When AlSH in No. 187 is calculated with SCAN, the electronic density of states near the Fermi level (within about 0.2 eV) is 0.133 states/eV per atom.
When Sc₂NbSi₂ in No. 127 is calculated with DFT (PBEsol), the electronic density of states near the Fermi level (within about 0.2 eV) is 0.757 states/eV per atom, the G_VRH is 88.21 GPa, the polycrystalline Young's modulus (Hill) is 213.7 GPa, the C11 is 275.7 GPa, the C12 is 64.19 GPa and the C13 is 76.74 GPa.
When YAuOS in No. 166 is calculated with GAM, the electronic density of states near the Fermi level (within about 0.2 eV) is 0.105 states/eV per atom.
We ran DFT-LDA on TiNbSi₂ in No. 26 and found that its electronic density of states near the Fermi level (within about 0.2 eV) is 0.570 states/eV per atom.
We ran DFT-LDA on CuPt in No. 166 and found that its electronic density of states near the Fermi level (within about 0.2 eV) is 0.541 states/eV per atom and its ⟨v_F⟩ is 6.167 10⁵ m/s.
We ran r2SCAN meta-GGA on HgGa4Bi4Te in R3m (on the lattice of HgGa4Sb4Te) and found that its electronic density of states near the Fermi level (within about 0.2 eV) is 0.036 states/eV per atom.
We ran DFT-LDA on InAl3P3Bi in P3m1 (at 4.5 GPa) and found that its electronic density of states near the Fermi level (within about 0.2 eV) is 0.118 states/eV per atom.
We ran r2SCAN+SOC on W4Pt in R-3m (on the lattice of V4Pt) and found that its electronic density of states near the Fermi level (within about 0.2 eV) is 0.714 states/eV per atom.
When TiTa2Mn in P4/mmm is calculated with revTPSS, the electronic density of states near the Fermi level (within about 0.2 eV) is 0.980 states/eV per atom and the ⟨v_F⟩ is 3.991 10⁵ m/s.
When MoTaS2Se2 in P-6m2 is calculated with rVV10, the electronic density of states near the Fermi level (within about 0.2 eV) is 0.522 states/eV per atom, the G_VRH is 28.22 GPa, the polycrystalline Young's modulus (Hill) is 71.78 GPa, the C11 is 171.7 GPa, the C12 is 49.37 GPa and the C13 is 13.14 GPa.
We ran HSE06 hybrid DFT on ZrW₂Mo₅ in No. 139 (on the lattice of TaW2Mo5) and found that its electronic density of states near the Fermi level (within about 0.2 eV) is 0.410 states/eV per atom.
When PbSi3 in P-6m2 is calculated with DFT-LDA, the electronic density of states near the Fermi level (within about 0.2 eV) is 0.191 states/eV per atom.
We ran r2SCAN meta-GGA on SrHgSn in P63mc and found that its electronic density of states near the Fermi level (within about 0.2 eV) is 0.134 states/eV per atom.
When Zr₂Nb in No. 139 (on the lattice of Ta2Nb) is calculated with DFT (PBEsol), the electronic density of states near the Fermi level (within about 0.2 eV) is 1.464 states/eV per atom, the ⟨v_F⟩ is 4.150 10⁵ m/s, the free-carrier plasma energy averaged over all directions is 7.169 eV, the basal-plane Drude plasma energy ħω_p is 7.621 eV, the bare c-axis plasma frequency ω_p,c is 6.168 eV and the direction-averaged resistivity scaling figure of merit (ρ_0λ) is 4.842 10⁻¹⁶ Ω m².
When TaNiAs in No. 189 is calculated with HSE06 hybrid DFT, the electronic density of states near the Fermi level (within about 0.2 eV) is 0.376 states/eV per atom.
When Ag₃O in No. 162 is calculated with AM05, the electronic density of states near the Fermi level (within about 0.2 eV) is 0.185 states/eV per atom.